Calculated properties

| crystal | space group | system | theory | remark | effective activation energy for diffusion along a via the Ti antisite-vacancy pair at 300 °C (formation + migration) [eV] |
|---|---|---|---|---|---|
| titanium monosilicide | Pnma, No. 62 | off-stoichiometric, +0.2 at.% Si | r²SCAN + dilute-defect thermodynamics | this method missed its lab check on diffusion in compounds; a lower path may exist; uses lower magnetic states in which it wasn't relaxed | 13.51 |